Q: What does HISS give for an O vacancy decorated with 2 H atoms in the interfacial region of Al₂O₃ on GaN(0001) (2.7 Å into the amorphous Al2O3 from interface 1, the Ga face, (0001), of GaN against Al2O3) (remark: one site in one model; includes a wider rearrangement of the stack; a lower structure may be missing; not checked against measurements)?
A: The total binding energy with respect to 2 isolated H atoms (positive = stable), with the charge state held at +2 is 3.25 eV and the energy gained on binding 2 isolated hydrogen atoms, Fermi level at mid-gap of GaN is 3.25 eV.